DFT results

| Crystal | Symmetry | Method | Remark | Magnetic moment [μB per atom] | lab value |
|---|---|---|---|---|---|
| alpha-Ce3Al | - | r²SCAN0 | - | 1.1 | - |
| Ce3Pd3Bi4 | I-43d | vdW-DF-cx | - | 0.0 | - |
| hercynite (iron aluminate) | - | r²SCAN0 | in its own antiferromagnetic order | 0.0 | - |
| Heusler Ni2TiGa | - | vdW-DF3-opt2 | - | 0.0 | - |
| AlB2-type vanadium diboride | P6/mmm | LDA | - | 0.0 | - |
| CeRu2Si2 | I4/mmm | rVV10 | - | 0.0 | - |
| perovskite RbMnF3 | Pm-3m | r²SCAN+D3 | in its own antiferromagnetic order | 0.0 | - |
| Ba2Cu3O4Cl2 | I4/mmm | PBEsol | - | 0.1 | - |
| Sc5Ga3 | P63/mcm | revTPSS | - | 0.0 | - |
| CdI2-type manganese(II) iodide | - | SCAN | in its own antiferromagnetic order | 0.0 | - |
| corundum-type titanium(III) oxide | R-3c | optB88-vdW | - | 0.0 | - |
| Co2Al5 | P63/mmc | RPBE | - | 0.0 | - |
| B19 TiPt | - | MS2 | - | 0.0 | - |
| V6O13 (hexavanadium tridecaoxide) | C2/m | vdW-DF2 | - | 0.2 | - |
| cubic perovskite thallium manganese chloride | Pm-3m | vdW-DF3-opt2 | in its own antiferromagnetic order | 0.0 | - |
| Heusler Ni2VSn | Fm-3m | B3LYP | in its own antiferromagnetic order | 0.0 | - |
| BaMn2As2 (barium manganese arsenide) | I4/mmm | rVV10 | in its own antiferromagnetic order | 0.0 | - |
| MnPSe3 (manganese phosphorus triselenide) | R-3 | revTPSS | it relaxed far from the starting structure; in its own antiferromagnetic order | 0.0 | - |
| anti-CdCl2-type diyttrium carbide | - | PBE+D3 | - | 0.1 | - |
| Co2B | I4/mcm | revTPSS | - | 0.7 | saturation moment per atom 0.507 μB (Al2Cu type, bulk magnetic measurements) |
| spinel mercury chromium sulfide | - | BLYP | - | 0.9 | saturation moment per atom 0.757 μB (spinel, 4 K) |
| HfRh3 | Pm-3m | HSE06 | - | 0.0 | - |
| alpha-gadolinium | - | PBEsol | in its own antiferromagnetic order | 0.0 | saturation moment per atom 7.63 μB (hcp) |
| rutile manganese(II) fluoride | - | revPBE+D3 | D3 may have made this false; in its own antiferromagnetic order | 0.0 | - |